{"formula": "triclinic BeGeW2Te6", "sg": "P-1, No. 2", "xc": "r2SCAN+rVV10", "crystallographic density D_x [g/cm3]": 7.42, "signed distance to the hull of all other phases (positive above) [meV per atom]": 57, "cohesive energy per atom [eV atom⁻¹]": 4.09}
{"formula": "orthorhombic BaAuInO4", "sg": "P2_12_12_1, No. 19", "xc": "the learned potential PET-MAD, at its own relaxed structure and not DFT's", "MLIP-relaxed volume [Å³/atom]": 16.59, "E_f (MLIP energies, MLIP-relaxed geometries) [eV atom⁻¹]": -1.262, "ΔE_MLIP vs. competing phases (all phases MLIP-relaxed) [meV per atom]": 439}
{"formula": "monoclinic Zn3GeO5", "sg": "C2/m, No. 12", "xc": "r2SCAN", "mean atomic volume [Å³/atom]": 10}
{"formula": "orthorhombic ZnFeOCl3", "sg": "Pmmn, No. 59", "xc": "derived from the RPA on the spins' coupling (on r2SCAN+U's orbitals)", "RPA energy of the ferromagnetic state relative to the most stable antiparallel order [meV per magnetic atom]": 132}
{"formula": "rhombohedral LaAgMgSe3", "sg": "R3m, No. 160", "xc": "r2SCAN+rVV10", "calculated smallest valence-to-conduction band separation at the same k-point [eV]": 2.38}
{"formula": "orthorhombic FeRuP3", "sg": "Pmn2_1, No. 31", "xc": "r2SCAN+rVV10", "mean atomic volume [Å³/atom]": 13}
{"formula": "tetragonal NbV2Ga", "sg": "P4_2/mmc, No. 131", "case": "(1 0 2) face", "xc": "r2SCAN", "surface energy per unit area [J/m^2]": 2.1}
{"formula": "orthorhombic Zr2SiN4", "sg": "Fddd, No. 70", "xc": "r2SCAN", "crystallographic density D_x [g/cm3]": 5.30, "signed distance to the hull of all other phases (positive above) [meV per atom]": 91, "cohesive energy per atom [eV atom⁻¹]": 6.57}